Calculated properties

Calculations on a neutral Se-site vacancy (V_Se) (site 4 of 5) in Pb2Se5 (space group P1, triclinic) (35-atom cell) with GGA-PBEsol yield a density of states within about 0.4 eV of the Fermi level of 0.175 states/eV per atom.
Calculations on a Cd dopant on a Mg site (Cd_Mg) in MgCu3Ga2 (space group P6_3/mmc, hexagonal) (1 in 6) with LDA yield a density of states within about 0.4 eV of the Fermi level of 0.285 states/eV per atom.
With HSE, we obtain for a neutral La antisite on the Al site (La_Al) (4-fold site) in La2Pt4Al3Sn (space group P-4m2, tetragonal) (30-atom cell) a density of states within about 0.4 eV of the Fermi level of 0.443 states/eV per atom.
Calculations on Co3Pt4Ni (space group I4/mmm) with SOGGA yield a density of states within about 0.4 eV of the Fermi level of 1.241 states/eV per atom, a spin polarisation near the Fermi level of -54.03 % and a largest spin moment on one atom of 1.943 μB.
Calculations on a neutral Ir-site vacancy (V_Ir) in Ta2IrB2 (space group P4/mbm, tetragonal) (30-atom cell) with r²SCAN yield a density of states within about 0.4 eV of the Fermi level of 0.420 states/eV per atom.
Calculations on V3Ni5 (space group Pbam, orthorhombic) with HSE yield a density of states within about 0.4 eV of the Fermi level of 0.591 states/eV per atom.
Calculations on a neutral Sn-site vacancy (V_Sn) in Ni2SnSb (space group P-6m2, hexagonal) (32-atom cell) with HSE yield a density of states within about 0.4 eV of the Fermi level of 0.397 states/eV per atom.
With r²SCAN+SOC, we obtain for Sc4HfNi5 (space group P4/mmm, tetragonal) a density of states within about 0.4 eV of the Fermi level of 0.695 states/eV per atom.
Calculations on Ge substituting for Si in NiSiP2 (space group P3m1) (1 in 9) with r²SCAN yield a density of states within about 0.4 eV of the Fermi level of 0.358 states/eV per atom.
With PBEsol+SOC, we obtain for NbMoWCrN2 (space group P4mm) a density of states within about 0.4 eV of the Fermi level of 0.489 states/eV per atom, a largest spin moment on one atom of 1.893 μB and a largest orbital moment on one atom, in size of 0.038 μB.
Calculations on a neutral Mg-site vacancy (V_Mg) (next to 4 Ga and 8 Mg) in Mg5In2Ga (space group C2/m, monoclinic) (32-atom cell) with r²SCAN+SOC yield a density of states within about 0.4 eV of the Fermi level of 0.352 states/eV per atom.
With HSE, we obtain for Pd substituting for Ru (site 1 of 2) in Ru2CoNiAl4 (space group P4/mmm) (1 in 8) a density of states within about 0.4 eV of the Fermi level of 0.160 states/eV per atom.
Calculations on V2Pd9Ni (space group P4/mmm, tetragonal) with GGA-PBEsol yield a density of states within about 0.4 eV of the Fermi level of 1.238 states/eV per atom, a spin polarisation near the Fermi level of 12.27 % and a largest spin moment on one atom of 0.201 μB.
Calculations on Ta5VNi2 (space group P-4m2, tetragonal) with r²SCAN yield a density of states within about 0.4 eV of the Fermi level of 1.045 states/eV per atom and an energy of mixing from Ta3Ni and V3Ni in the Pm-3n structure of 23.86 meV/atom.
With rVV10, we obtain for a Br dopant on a Se site (Br_Se) (site 5 of 5) in Ta2Pt2Se5Te3 (space group P3m1, trigonal) (1 in 20) a density of states within about 0.4 eV of the Fermi level of 0.475 states/eV per atom.
With r²SCAN, we obtain for an Ir dopant on a Rh site (Ir_Rh) in EuRhAl4Si2 (space group P4/mmm, tetragonal) (1 in 4) a density of states within about 0.4 eV of the Fermi level of 0.427 states/eV per atom, a spin polarisation near the Fermi level of 46.55 %, a net spin moment of the cell of 27.43 μB and a largest spin moment on one atom of 6.825 μB.